DFT results

Ti2AlC [P63/mmc], interstitial In by PBEsol on r2SCAN geometries (remark: not checked against measurements; it pushes an atom of Al off its site) → heat of solution of In from bulk indium 0.85 eV
a-InZnO (In:Zn = 1:2), O atom (bonded to 1 In and 3 Zn; 2.63 Å from the defect) at an O vacancy holding one H (charge -1; as H on metal; the missing O was bonded to 1 In and 3 Zn; nearest metals Zn at 1.9 Å, Zn at 2.1 Å, In at 2.3 Å, Zn at 2.4 Å and Zn at 2.8 Å) by r2SCAN meta-GGA (remark: not checked against measurements; a learned potential made the glass; it may ionize in a larger cell; metals trap two of the electrons, and in HSE06 such forms are almost never as stable as charge +1; without the cell's charged background, about 0.2 eV higher per unit of positive charge; with the core hole its sign may differ) → initial-state contribution to the O 1s binding energy shift from the average over O atoms in the defect-free film -0.22 eV, O 1s binding energy shift in the initial-state approximation, relative to the same atom without the defect 0.15 eV
a-In-Mg-Zn-O (In:Mg:Zn = 3:1:2) containing an H_i defect, electron chemical potential at the CBM, 12 sampled sites that can bind excess electrons by DD-PBE0 (remark: a learned potential made the glass; not checked against measurements) → site fraction with stable q = +1 92 %, site fraction with stable q = -1 8 %
a single Ni adatom on Mo(110) under 1.5% of biaxial compression by transition-state theory on r2SCAN+rVV10 (remark: not checked against measurements) → k$_{hop}$ per path along the easiest direction (T = 25 °C) 110000 s⁻¹, k$_{hop}$ per path along the easiest direction (T = 100 °C) 2.9e+06 s⁻¹, k$_{hop}$ per path along the easiest direction (T = 250 °C) 1.3e+08 s⁻¹, k$_{hop}$ per path along the easiest direction (T = 400 °C) 1e+09 s⁻¹
gaseous LaCl3(NMe3)⁺, doublet, in loosely held pieces, cation of: trichloro(trimethylamine)lanthanum by ωB97X-D3(BJ) → Hirshfeld partial charge on lanthanum 0.99 e, Hirshfeld atomic charge of each Cl -0.28 e, Hirshfeld spin density on La 0.00, Hirshfeld spin population on each Cl atom 0.00
clean m-HfO$_{2}$($\bar{1}$11), Si atom (bonded to 2 H and N, and to O of the surface) of intact adsorbed trisilylamine, surface concentration Γ = 0.76 nm⁻² by r2SCAN on r2SCAN+rVV10 geometries (remark: at best metastable, as a reacted form is lower) → atoms-in-molecules (AIM) charge on Si in the ground state 2.86 e, QTAIM charge of Si in the presence of the core hole, including the hole's charge 2.27 e, adsorbate Bader electron gain in the core-hole state (overstates charge transfer) 0.56
a-SiO$_{2}$ (4.1 OH/nm²), band of the Si-O stretch of OH bonded to Si (3 modes per cell) at the reacting site before the step O-H* + SiMe3Cl → O-SiMe3* + HCl, slab model with a cell area of 1.5 nm² by rev-vdW-DF2 (remark: not checked against measurements; one small patch, and a learned potential made the glass) → IR intensity per cell with the field normal to the surface 180 km/mol
non-crystalline In–Ga–Zn oxide with [In]:[Ga]:[Zn] = 2:1:3, In atom (bonded to 5 O; 2.69 Å from the defect) at interstitial H (charge +1; as a hydroxyl; nearest metals Zn at 2.4 Å, In at 2.7 Å, In at 2.7 Å, Zn at 2.9 Å and Zn at 3.0 Å) by r2SCAN meta-GGA (remark: not checked against measurements; a learned potential made the glass; without the cell's charged background, about 0.2 eV higher per unit of positive charge; with the core hole its sign may differ) → initial-state contribution to the In 1s binding energy shift from the average over In atoms in the defect-free film -0.20 eV, In 1s binding energy shift in the initial-state approximation, relative to the same atom without the defect 0.30 eV
a single Pt adatom on Ir(100) by transition-state theory on r2SCAN+rVV10 (remark: this method missed its lab check on barriers) → k$_{hop}$ per path along the easiest direction (T = 25 °C) 4e-06 s⁻¹, k$_{hop}$ per path along the easiest direction (T = 100 °C) 0.015 s⁻¹, k$_{hop}$ per path along the easiest direction (T = 250 °C) 170 s⁻¹, k$_{hop}$ per path along the easiest direction (T = 400 °C) 30000 s⁻¹
hydroxylated α-Al2O3(0001), with 15.3 bridging OH per nm², band of the twist of CH2 bonded to two C (one mode per cell) at the reacting site after the step O-H* + Si(nPr)Cl3 → O-Si(nPr)Cl2* + HCl, 1.4 nm² cell by r2SCAN+rVV10 (remark: not checked against measurements; the product may have lower forms) → IR intensity per cell with the field normal to the surface 0.0 km/mol
reaction Cu(hfac)* → Cu* + hfac* on Al/Cu-terminated θ-CuAl2(101), hfac: hexafluoroacetylacetonate by optB88-vdW//rev-vdW-DF2 (remark: this method puts whole depositions too far uphill; the surface itself rearranges) → ΔE of reaction with adsorbates at infinite separation -0.14 eV
CW [P$\bar{6}$m2, No. 187], Ir interstitial defect by r2SCAN meta-GGA → partial charge on iridium from Bader analysis -0.62 e, magnetic moment on the Ir atom 0 μB, trace of the relaxation volume tensor 24.3 Å^3, d$_{min}$(Ir-C) 1.88 Å, d$_{min}$(Ir-W) 2.35 Å
AlSc [Pm$\bar{3}$m, No. 221], Ge diffusion via vacancies, Ge substituting for Sc together with an Sc vacancy as the initial state, whose lowest-energy solute-vacancy complex places Ge on an Al site by r2SCAN meta-GGA → net Bader charge of the Ge atom in the transition state -1.72 e, magnetic moment of Ge at the transition state 0 μB, V$_{rel}$ (saddle point) -13.2 Å^3, minimum Ge-Sc distance at the transition state 2.80 Å, minimum Ge-Al distance at the transition state 2.85 Å
wurtzite GaN, substitutional Pt on the Ga site, charge -1, spin 1, about C3v symmetry, nucleus: Pt with 4 N at 2.09 to 2.18 Å, part of the defect and with the most spin by HSE06 hybrid DFT → net spin within the atom's Voronoi cell 1.170 electrons, atomic s spin population ρ$_{s}$ (PAW sphere) 0.005 electrons, local p-channel spin population (PAW-sphere projection) 0.027 electrons, d-orbital spin population in the atom's PAW sphere 0.969 electrons
clean germanium (111) surface with a 2×2 array of adatoms, reaction SnCl4(g) → SnCl3* + Cl* (dissociative adsorption; SnCl3 goes to the Ge rest atom and Cl to the Ge adatom) at an adatom and the nearest rest atom (bare Ge and bare Ge), 1.66 nm² simulation cell by rev-vdW-DF2//r2SCAN+rVV10 (remark: not checked against measurements) → adsorption energy of the reactant before it reacts (negative values mean binding) -1.10 eV, ΔE$_{rxn}$ from the separated reactants to the product -1.82 eV
CH$_{3}$CH$_{2}$OH(ads) → CH$_{2}$CH$_{2}$OH(ads) + H(ads) on the Pt(111) surface by RPBE//rev-vdW-DF2 → saddle-point energy with respect to the gaseous reactant 1.15 eV